Calculated properties

crystal  space group  system  theory  remark  result  expt.
CsAuAsS3  C2/m  197Au Mössbauer parameters  r2SCAN+rVV10  -  electric quadrupole splitting at the gold nucleus -5.73 mm/s; Vzz(Au) -53.9 ×10²¹ V/m²; quadrupole asymmetry parameter for gold 0.10  -
neptunium nitride (NpN)  Fm-3m  -  r2SCAN  -  saturation magnetization 1.40 T; spin polarisation P(EF) 57 %  saturation moment per atom 0.7 μB (NaCl type, extrapolated to 0 K)
intermetallic WPd3Pt4  I4/mmm  -  r2SCAN  -  Vzz(Pt) -6.99 ×10²¹ V/m²; quadrupole asymmetry parameter for platinum 0.01  -
Bi2SiO5(100)/PtP2(110) interface  -  -  r2SCAN+rVV10 with HSE06 band edges  this method missed its lab check  conduction-band offset (Bi2SiO5 minus PtP2) -0.28 eV  -
rubidium ruthenium oxide (Rb3RuO3)  Cmcm  -  r2SCAN with spin–orbit coupling  -  MAE/V 0.0050 MJ/m³; anisotropy energy E_ani 0.0049 meV per magnetic atom  -
potassium cobalt manganese chloride (KCo2MnCl8)  R-3  -  HSE06  -  calculated energy gap 0.31 eV  -
LiMgPdSn-type VCoRuSi  -  -  r2SCAN  -  single-crystal elastic constant C44 112 GPa  -
VAsO4  P21/c  -  r2SCAN with spin–orbit coupling  -  mL(V) with the spin axis along [0.70 0 1] -0.039 μ_B  -
intermetallic CoRhIr  P3m1  -  r2SCAN  -  Vzz(Ir) 6.57 ×10²¹ V/m²; quadrupole asymmetry parameter for iridium 0.00; modulus of the iridium nuclear quadrupole coupling e²Qq/h 130 MHz; highest nuclear quadrupole resonance frequency of iridium 64.8 MHz  -
strontium manganese tungsten oxide (Sr3Mn2WO9)  C2/c  -  r2SCAN+U  -  abs(m_spin) on Mn (SOC) 3.44 μ_B; spin contribution to the total magnetic moment with SOC 7.99 μB per formula unit  -
anti-Ruddlesden-Popper Ca4Sb2O  I4/mmm  O vacancy  DD-RSH-CAM  further charges may be stable  (2+/1+) charge transition level above the VBM 0.06 eV; (2+/1+) charge transition level below the CBM 1.67 eV; (1+/0) charge transition level above the VBM 1.10 eV; (1+/0) charge transition level below the CBM 0.63 eV  -
barium tetratitanate (BaTi4O9)  Pmmn  aluminum on the titanium site (Al_Ti), Wyck. 4e, frac. coords 0.25 0.54 0.69, defect's lowest-energy growth limit  r2SCAN with HSE06 band edges  further charges may be stable  midgap formation energy 0.75 eV  -